DFT results

When tetragonal GeScGaTe4 (space group I-4, No. 82) is calculated with B3PW91 (remark: doubtful: the cell and its end members may not have kept one structure), the ΔH_mix relative to GeSc2Te4 (I-4) and GeGa2Te4 (I-4) is 14.82 meV atom⁻¹.

We ran DFT-HSE06 on tetragonal Nb-Rh compound Nb8Rh (110) (space group I4/mmm, No. 139) (6.8 Å thick) and found that its WF is 4.66 eV.

We ran rev-vdW-DF2 on tetragonal Ba-Ag-Sn compound BaAg2Sn2 (space group I4/mmm, No. 139) and found that its electronic density of states near the Fermi level (within about 0.4 eV) is 0.395 states/eV per atom.

We ran DFT-PBEsol on Cu-site Al (next to 6 Co and 6 Cu) in rhombohedral Co-Ag-Cu compound Co2AgCu2 (space group R3m, No. 160) (1-in-14 replacement) and found that its electronic density of states near the Fermi level (within about 0.4 eV) is 0.905 states/eV per atom, its DOS spin polarization near EF is -62.09 % and its maximum spin magnetic moment on a single atom is 1.654 Bohr magnetons.